compound & space group & case & method & remark & density of states within about 0.4 eV of the Fermi energy [states/eV per atom] \\
\hline
Ga$_{2}$Au$_{2}$HfLa & Amm2 & neutral vacant Au site, 24-atom cell & r2SCAN & doubtful: the average over energy may be far from the value at the Fermi level itself, and can even change the other way & 0.614 \\
BiRu$_{2}$Ba$_{3}$O$_{9}$ & P$\bar{3}$m1 & neutral vacant Ru site, 30-atom cell & PBEsol & - & 0.551 \\